Simulation summary

* Et2O adsorbed on bare Cu(111), non-dissociative adsorption, θ = 1.14 nm⁻²: r2SCAN+rVV10 shortest bond from adsorbate O to surface Cu 2.16 angstrom, largest C-O bond length change upon adsorption 0.024 angstrom